DFT results

[LDA] MgCd3Zn3Se7 in R3m, +4.5% biaxial strain in the (0001) plane, other dimensions held: average electron effective mass = 0.07 m_e
[LAK] Cs2Pt3S2Se2 in Fmm2, +3% uniaxial strain along [100] (remark: doubtful): average electron effective mass = 0.90 m_e
[mBJ] GaInO3 in C2/m, monoclinic, under 4 GPa pressure: average electron effective mass = 0.31 m_e
[LDA] ordered SnS0.5Se0.5 in Pmn21, orthorhombic, (010)-plane biaxial strain: +1.5%: average electron effective mass = 0.19 m_e
[SCAN] Cs2AgGaCl6 in P-3m1: average electron effective mass = 0.79 m_e
[rev-vdW-DF2] MoWSTe3 in P3m1, trigonal (remark: doubtful): average electron effective mass = 0.59 m_e
[rSCAN] Zn4Te3S in P-43m: average electron effective mass = 0.26 m_e
[GGA-PBEsol] W2NaK3O6 in P-3, trigonal (remark: doubtful): average electron effective mass = 4.07 m_e
[AM05] Ga3PAs2 in P3m1, trigonal: average electron effective mass = 0.19 m_e
[vdW-DF] AlBN2 in P3m1, trigonal (remark: doubtful): average electron effective mass = 0.47 m_e
[PBE+D3] Al6GaN7 in R3m, rhombohedral, under 5 GPa pressure: average electron effective mass = 0.38 m_e
[LDA] Sn3CdO4, 2D slab, -2% in-plane uniaxial strain perpendicular to the shortest lattice vector (remark: doubtful): average electron effective mass = 2.62 m_e
[PBE+D4] rock salt rubidium fluoride, -3% biaxial strain in (110), no Poisson relaxation: average electron effective mass = 0.47 m_e
[GGA-PBEsol] SnSi5C6 in Pm, -1.5% biaxial strain in the (001) plane: average electron effective mass = 0.29 m_e
[GGA-PBE] In2Al2SbAs3 in R3m (remark: doubtful: the gap is so narrow that the bands may be inverted): average electron effective mass = 0.04 m_e
[GGA-PBE] ordered Mg0.5Zn0.5Te in P-4m2, tetragonal, (110)-plane biaxial strain: +2.4%: average electron effective mass = 0.12 m_e
[GGA-PBE] KHF2 (potassium hydrogen difluoride) in I4/mcm, tetragonal: average electron effective mass = 0.57 m_e
[r²SCAN] ScCuSiO4 in I212121, orthorhombic, under 3 GPa pressure: average electron effective mass = 0.67 m_e
[r²SCAN] cubic perovskite CaSnO3 in Pm-3m: average electron effective mass = 0.24 m_e
[LDA] Al2Mg3N4 in C2/c, monoclinic, (100)-plane biaxial strain: +2%: average electron effective mass = 0.26 m_e
[GGA-PBE] ScTaO4 (scandium tantalate) in P21/c, monoclinic: average electron effective mass = 1.40 m_e
[vdW-DF-cx] YAlO3 (yttrium orthoaluminate) in R32, rhombohedral: average electron effective mass = 0.47 m_e
[MS2] Sn2RbP3O12 in R-3, rhombohedral: average electron effective mass = 0.51 m_e
[mBJ] Hf2ZrPb3O9 in Cmmm, orthorhombic (remark: doubtful): average electron effective mass = 0.37 m_e